DFT results

| formula | symmetry | theory | result |
|---|---|---|---|
| Ge2 Mn2 Tm1 | I4/mmm | PBEsol+DMFT | largest lasting moment of a d shell in the paramagnet 2.214 μB; largest instantaneous moment of a d shell 2.781 μB |
| Ge2 Pt2 U1 | I4/mmm | DFT-PBEsol | lattice constant a 4.088 Å; lattice constant c 10.57 Å; density 14.54 g/cm³; mean distance to the nearest neighbour 2.580 Å |